DFT results

When tetragonal Ge3Si5 (P-4m2, no. 115) (+3.6% biaxial strain in the (110) plane) is calculated with r2SCAN meta-GGA, the mean atomic volume is 22 Å³ per atom.